Simulation summary

At the vdW-DF level, Fe4Pd4Pt5 (I4/m) (remark: doubtful: it includes the strain energy of another functional's geometry) shows an E_f of -0.1 eV per atom. At the r2SCAN+D3(BJ) level, samarium disulfide (P2₁/c) (remark: doubtful: it includes the strain energy of another functional's geometry) shows an E_f of -2.0 eV per atom. At the HSE06 level, Pb₃HgTe₄ (P4/mmm) (remark: doubtful: it includes the strain energy of another functional's geometry) shows an E_f of -0.3 eV per atom. According to r2SCAN-L, CoPdGeSi₃ (R3m) has an E_f of -0.2 eV per atom. At the OFR2 level, SbAl₃N₂P₂ (P3m1) shows an E_f of -0.5 eV per atom. According to PET-OMat-S (machine-learned potential), VNi₃ (P6₃/mmc) has an E_f of -0.2 eV per atom. At the HSE06 level, YScAu2Ge2 (P3m1) (remark: doubtful: it includes the strain energy of another functional's geometry) shows an E_f of -0.9 eV per atom. At the PBEsol level, Hf2InN (R-3m) shows an E_f of -1.1 eV per atom. According to r2SCAN, BaFe₂SnO₆ (P4/mmm) has an E_f of -1.7 eV per atom. According to SevenNet-l3i5 (machine-learned potential), Ge₄SSe₂Te (P2/m) has an E_f of -0.2 eV per atom. According to r2SCAN+rVV10, tetragonal LNO327 has an E_f of -2.8 eV per atom. At the r2SCAN+D3(BJ) level, Cs₂HfO₃ (P2₁/c) shows an E_f of -2.6 eV per atom. According to PBEsol, PdCu2Sn4 (R-3m) has an E_f of -0.2 eV per atom. According to HSE06, ScGa₂AlN₄ (Pmm2) has an E_f of -1.1 eV per atom. According to RPA@r2SCAN, NaNbS₂ (P-6m2) has an E_f of -1.5 eV per atom. According to optPBE-vdW, Ti4RuZn (P4/mmm) has an E_f of -0.3 eV per atom. At the PBEsol level, Zr₄TaC₅ (I4/m) shows an E_f of -0.9 eV per atom. According to MS-PBEl, Fe₃Co₄Si (I4/mmm) (remark: doubtful: it includes the strain energy of another functional's geometry) has an E_f of -0.3 eV per atom. According to LDA, LiFe₃C (Pm-3m) (remark: doubtful: it includes the strain energy of another functional's geometry) has an E_f of 0.1 eV per atom. According to r2SCAN, Pb2YSbO6 (Fm-3m) has an E_f of -2.1 eV per atom. At the r2SCAN level, Sn₅C₄O (R-3m) shows an E_f of 0.8 eV per atom. At the vdW-DF-cx level, RhCo3Ag (R3m) (remark: doubtful: it includes the strain energy of another functional's geometry) shows an E_f of 0.3 eV per atom. At the LDA level, V₃NbAl₂N₂ (P3m1) (remark: doubtful: it includes the strain energy of another functional's geometry) shows an E_f of -1.0 eV per atom. At the PBEsol level, Al₇Mn₂ (C2/m) shows an E_f of -0.2 eV per atom.